Computed values

Cu4O3 (No. 141)
functional: WC
net magnetic moment: 0.10 μB per atom

CrTi3ZrN5 (No. 107), biaxially strained by -0.8% in the (001) plane
functional: HSE06 hybrid DFT
net magnetic moment: 0.21 μB per atom

Fe2CoPtNi4 (Pmmm)
functional: SCAN
net magnetic moment: 1.41 μB per atom

CoPtPdNi (No. 99)
functional: WC
net magnetic moment: 0.82 μB per atom

LuNi5 (No. 191), -1% uniaxial deformation along [1-100]
functional: DFT (PBEsol)
net magnetic moment: 0.27 μB per atom

MoCrSi2S2 (No. 10)
functional: DFT-LDA
remark: not the ground state
net magnetic moment: 0.11 μB per atom

Fe2PtNi (No. 47)
functional: PW91
net magnetic moment: 1.64 μB per atom

IrCo (No. 194)
functional: DFT (PBEsol)
remark: not the ground state
net magnetic moment: 0.98 μB per atom